DFT results

[PBE0-D3(BJ)//ωB97X-D3(BJ)] reaction WH₂Cl₃(g) → WH₂Cl₂(g) + Cl(g) (remark: not checked against measurements; a structure keeps a stray imaginary mode): bond dissociation energy D_0 = 3.60 eV
[r2SCAN-D4//ωB97X-D3(BJ)] the gas-phase dissociation CH3CF2 → CH2=CF2 + H, parent molecule: 1,1-difluoroethyl radical (remark: not checked against measurements): bond dissociation energy D_0 = 1.85 eV